{"formula": "cubic inverse perovskite Ba3SbN", "xc": "HSE06", "calculated energy gap [eV]": 0.53}
{"formula": "PmIrSi2", "sg": "Cmcm", "case": "(110) surface", "xc": "r2SCAN", "vacuum work function [eV]": 3.22}